First-principles data

r2SCAN predicts that Rh2Ca2Sb (C2/c) has a shear modulus of 34 GPa and a Young's modulus of 88 GPa.
r²SCAN+rVV10 gives Mg3Pd4Si (P4/mmm) a shear modulus of 39 GPa and a Young's modulus of 104 GPa.
r²SCAN+rVV10 predicts that CdMg2TeSe2 (Imm2) has a shear modulus of 15 GPa and a Young's modulus of 41 GPa.
r²SCAN+U predicts that Mo2O5 (I-4) has a shear modulus of 56 GPa and a Young's modulus of 148 GPa.